DFT results

zinc-blende InP (space group F-43m), Nb on In's site, charge +2 by r2SCAN => avg. Bader charge (4 P sites, 2.4 Å from defect center) -0.93 e, avg. Bader charge (12 In sites, 4.2 Å from defect center) 0.83 e
zinc-blende GaP (space group F-43m), Re on Ga's site, charge 0 by r2SCAN => avg. Bader charge (4 P sites, 2.3 Å from defect center) -0.67 e, q_Bader(Ga) for one atom 3.8 Å from the defect center 0.77 e, avg. Bader charge (11 Ga sites, 3.9 Å from defect center) 0.78 e